Crystal  Symmetry  System  Functional  Remark  Surface formation energy [J m⁻²]
Ga2InP2Sb  Cm  (010)-oriented surface, 4.1 Å slab  PBEsol  -  0.53
Al5NiPd4  P4/mmm  (110)-oriented surface, 4.2 Å slab  HSE06  doubtful: it includes the strain energy of another functional's geometry  1.42
PdPtSi  Amm2  (010)-oriented surface, 3.7 Å slab  PET-OMAD-S (machine-learned potential)  -  1.99
Ru2ZnAl3  P4/mmm  (101) surface, 5.8 Å film  PBEsol  -  2.56